DFT results

an extra Br atom in amorphous Ru50Ta50, mean over cells, at the highest saddle of the easiest endless path
functional: DFT-r2SCAN
remark: a learned potential made the glass
bromine–host closest-approach distance: 2.37 Å
CN(Br): 7